With DFT-PBEsol, we obtain for a film, in (110) orientation, of BaY$_2$Ag$_3$ (≈8-Å-thick layer with the outermost Ba substituted by Sr, indices in the ordered crystal's lattice basis) a mean distance to the nearest neighbour of 3.028 Å, a height between the outermost atoms of 5.676 Å and a distance from a replaced site to the nearest atom of the rest of the film of 3.473 Å.
Calculations on a cadmium substitutional on zinc (Cd$_{Zn}$) (site 2 of 3) in monoclinic Ca$_6$Zn$_5$Ga (C2/m) (substitution level 1/15) with hybrid DFT (HSE06) yield a substitution energy of -0.25 eV.